Calculated properties

BaMgF2I2 [Cm] was studied in RPBE, where its energy of formation equals -2.6 eV per atom.

BaCaPI [Pmm2] was studied in DFT-PBE, where its mean electron mass equals 0.35 electron masses.

Within DFT-PBE, Ti2Tc3Mn [Cmcm] is found to have an energy of formation of -0.2 eV per atom.

TiCrBi [P-62m] was studied in DFT-r2SCAN (remark: doubtful), where its net moment equals 0.8 μB per atom.